HSE06 hybrid DFT predicts that the (11-1) surface of Rb3BAs2 (C2/c) (ending in Rb over As, from the bulk band edges) has an ionization energy of 3.20 eV. HSE06 hybrid DFT gives the (103) surface of MnAl2Te4 (I-42m) (ending in Te over Al, from the bulk band edges) an ionization energy of 6.11 eV. r2SCAN meta-GGA gives a (001)-oriented surface of α-C2SH (Ca2SiO3(OH)2) (top layer Ca, then O, from the bulk band edges) an ionization energy of 6.08 eV. HSE06 hybrid DFT gives an Y3WO7(001) slab (C2221) (top layer Y2O3, then 2 O, from the bulk band edges) an ionization energy of 2.91 eV. HSE06 hybrid DFT gives an AgVP2O7(001) slab (P21/c) (top layer 2 O, then P2O, 2 O and O, from the bulk band edges) an ionization energy of 9.89 eV. r2SCAN meta-GGA gives a Zn2Ti3O8(110) slab (C2/m) (top layer O, then O and Zn, from the bulk band edges) an ionization energy of 6.94 eV. r²SCAN+rVV10 predicts that a V2O5(011) slab (Pnma) (top layer O, then V, from the bulk band edges) has an ionization energy of 9.33 eV. HSE06 hybrid DFT gives a BaGe2P2(100) slab (P42mc) (top layer a half layer of Ba, then Ge, from the bulk band edges) an ionization energy of 2.48 eV. r2SCAN meta-GGA predicts that a half-Heusler TiIrSb(110) slab (top layer TiIrSb, then TiIrSb, from the bulk band edges) has an ionization energy of 4.55 eV. r²SCAN+rVV10 gives an ordered CdGe0.5Si0.5As2(110) slab (I-4) (top layer As, then CdSi, from the bulk band edges) an ionization energy of 5.12 eV. HSE06 hybrid DFT predicts that a Ba3Zr2O7(100) slab (I4/mmm) (top layer Ba3Zr2O7, then Ba3Zr2O7, from the bulk band edges) has an ionization energy of 5.17 eV. r2SCAN meta-GGA gives a K2PdS8O26(001) slab (P-1) (top layer O, then O and K, from the bulk band edges) an ionization energy of 6.88 eV.